DFT results

zirconium silicon sulfide (P4/nmm, no. 129), neutral V<sub>Si</sub> defect, under -2.4% of biaxial strain in the (001) plane, 24-atom cell, from the pure elements
functional: LAK
remark: doubtful: it includes the strain energy of another functional's geometry
formation enthalpy: 1.74 eV